{"compound": "amorphous SiBCN (hydrogen content 8 at.%, cell composition Si28B24N54C8H10)", "system": "reaction Si-N + CH3OH → Si-OCH3 + H-N of one molecule with one Si-N bond, at one 1.79 Å bond picked as typical, with the attacked Si bonded to 4 N, and the leaving N to 3 Si at angles of 114° and 132° to the bond", "method": "transition-state theory on r2SCAN+rVV10", "remark": "not checked against measurements; the glass is a bond-switching model; other bonds change too; the attacked bond doesn't fully break; no tunnelling or back reaction", "decadic logarithm of the kinetic prefactor in s⁻¹ with the zero-point vibrational term at 25 °C": 13.2, "decadic logarithm of the kinetic prefactor in s⁻¹ with the zero-point vibrational term at 400 °C": 12.4, "decadic logarithm of the kinetic prefactor in s⁻¹ with the zero-point vibrational term at 900 °C": 12.1}
{"compound": "gallium zinc oxide (amorphous, 2 Ga per 1 Zn)", "system": "Zn atom (bonded to 4 O; 3.13 Å from the defect) at interstitial H (charge +1; as a hydroxyl; nearest metals Ga at 2.4 Å, Ga at 2.4 Å, Ga at 2.6 Å, Ga at 2.9 Å and Ga at 2.9 Å)", "method": "LAK on r2SCAN geometries", "remark": "such values missed their lab check; a learned potential made the glass; includes a lasting rearrangement of the glass", "QCC C_Q for Zn-67 [MHz]": -36.0}
{"compound": "Ta2AlC", "space_group": "P63/mmc", "system": "Pd migration by the vacancy mechanism, on Al's site, paired with a vacancy of Al", "method": "r2SCAN", "remark": "not checked against measurements", "solute–vacancy binding energy (positive = attractive) [eV]": -0.20}
{"compound": "indium gallium oxide (amorphous, 2 In per 1 Ga)", "system": "O atom (bonded to 2 In and 1 Ga; 3.99 Å from the defect) (the higher in coupling of 2 such) at an O vacancy holding one H (charge -1; as H on metal; the missing O was bonded to 4 In; nearest metals In at 2.0 Å, In at 2.2 Å, In at 2.4 Å, In at 2.6 Å and Ga at 3.4 Å)", "method": "r2SCAN", "remark": "such values missed their lab check; a learned potential made the glass; it may ionize in a larger cell; metals trap two of the electrons, and in HSE06 such forms are almost never as stable as charge +1; includes a lasting rearrangement of the glass", "¹⁷O C_Q [MHz]": 5.54, "quadrupolar asymmetry": 0.28}